DFT results

| formula | space group | case | functional | remark | average electron effective mass [m_e] |
|---|---|---|---|---|---|
| Ca3Ga3Si2SbO14 | P321 | +1.5% biaxial strain in the (0001) plane | DFT (PBEsol) | - | 0.44 |
| CdPb3Se4 | I-42m | - | MS-PBEl | doubtful | 0.57 |
| InAl3As2P2 | No. 156 | uniaxial [11-20] strain of -1.5%, laterally clamped | hybrid DFT (HSE06) | - | 0.35 |
| Na4TeO5 | No. 79 | - | DFT (PBEsol) | - | 0.47 |